Calculated properties

the fourth transition state in the aqueous cleavage of the Si-O bond of SiF3-OH by water, 3 further explicit waters, in pure water, associative path; at this point: Si-O breaks / B3LYP-D4/C-PCM / Si(central)–O(leaving) bond length 2.534 angstrom / imag. freq. (abs. value) 48 cm^-1